According to DFT (r2SCAN), VCrGaC in P63mc has a unit cell dimension a of 2.896 Å, a lattice parameter c of 12.52 Å, a mass density of 6.744 g cm⁻³ and an average distance from each atom to its closest neighbor of 2.139 Å.